Simulation summary

We ran r²SCAN+rVV10//rev-vdW-DF2 on WO2Cl2 adsorbed on the silicon-terminated (112) face of tetragonal WSi2 already covered with 5.6 iodine atoms per square nanometer (in-plane cell area 1.24 nm²) (remark: may include a further rebuilding of the surface; a rough estimate, and no saddle; the path's top lies elsewhere) and found that its molecular penetration barrier of the covering layer, gas-phase reference is 0.39 eV.